formula & space group & method & result \\
\hline
La6P5 & C2/m & r²SCAN+rVV10 & distance between the nearest lanthanum and phosphorus atoms 2.90 Å \\
Sn4MoHf & I4/mcm & r2SCAN meta-GGA & partial DOS of Hf 5d states at EF per eV and Hf atom 0.31; partial DOS of Mo 4d states at EF per eV and Mo atom 0.21; partial DOS of Sn 5s states at EF per eV and Sn atom 0.017; partial DOS of Sn 5p states at EF per eV and Sn atom 0.089 \\